cubic MgScZrIr (space group F-43m), (110) face, t_film = 4.7 Å by r2SCAN -> work function Φ 3.80 eV
SrFeO2Cl (space group C2/m) by PBEsol (remark: not the ground state) -> volume 17.3 Å3/atom
trigonal TiCr3C2Si2 (space group P3m1), C-site N (N_C) (next to 3 Cr and 3 Ti), sublattice concentration 1/8 by OFR2 (remark: doubtful) -> N(E) within ~0.4 eV of EF 0.674 states/eV per atom, spin polarisation near the Fermi level -2.25 %, total spin moment per cell 5.052 Bohr magnetons, maximum local spin moment 1.217 Bohr magnetons
PtAl, (110) film, about 9 Å thick, with Si for the outermost Al by LDA -> N(E) within ~0.2 eV of EF 0.410 states/eV per atom